At the r²SCAN + T-matrix and Boltzmann transport level, a F atom occupying a C lattice site (F_C) in 3C-silicon carbide (space group F-43m) (q = +2, S = 1/2, n_def = 1 × 10²⁰ cm⁻³, T = 300 K, RTA solution, no scattering by free electrons or holes) (remark: this method missed its lab check on dopants that give free carriers; the defect's scattering is probably a little low; leaves out scattering by the defect's spin or reorientation; may not be converged in the phonon mesh; rough, as an atom is too loosely held to be harmonic) shows a frequency at which the cumulative κL reaches 50% of its total of 4.7 THz and a phonon mean free path at 50% cumulative thermal conductivity of 210 nm.